Computed values

crystal  symmetry  method  net spin moment [μB/atom]
Ba-La-Pd compound BaLaPd2  P2_1/m  DFT (r2SCAN)  0.00
NaCaGeTeSe2  C2/m  r2SCAN+rVV10  0.00